As measured, Sb (rhombohedral, R-3m) has a work function of 4.55 eV. DFT-LDA predicts that the (0001) surface of rhombohedral Sb (R-3m) (18.4 Å film) (remark: doubtful: the k-mesh, or the interpolation on it, may be too coarse) has a work function of 4.49 eV.
GGA-PBEsol gives the hexagonal Laves phase FeBe2(10-10) surface (7.2 Å slab) a work function of 4.88 eV.
GGA-PBEsol predicts that a film with its surfaces parallel to the (100) planes of WNbGe2Si2 (~12 Å thick, indexed on the ordered crystal's axes, outermost Ge replaced by Hf) has a work function of 3.27 eV.
Experiment gives TiN (Fm-3m) a work function of 4.7 eV. GGA-PBEsol predicts that the TiN(001) surface (6.3 Å slab) has a work function of 2.90 eV.
vdW-DF gives the PdPtFe2(110) surface (Pmmm) (8.7 Å slab) a work function of 4.81 eV.
In the lab, the (10-10) surface of Os (P63/mmc) shows a work function of 5.34 eV (single crystal, (10-10) face). r²SCAN predicts that the hexagonal close-packed Os(10-10) surface (7.1 Å slab) has a work function of 5.23 eV.
DFT-LDA predicts that the GaInAsSb(11-20) surface (R3m) (6.4 Å slab) has a work function of 4.98 eV.
PBE+D4 predicts that a neutral In vacancy in a sheet of InGaTe2 (36-atom cell) (remark: doubtful) has a work function of 4.70 eV.